Computed values

compound & space group & theory & result \\
\hline
Rb$_{2}$PtC$_{6}$N$_{6}$ & P$\bar{3}$1m, #162 & AM05 & directional harmonic mean hole mass ⟨1/m$_{h}$*⟩⁻¹ 5.069 m0 \\
ZrNb$_{3}$Ru & R3m, #160 & PBEsol & calculated E$_{gap}$ 0.0 eV \\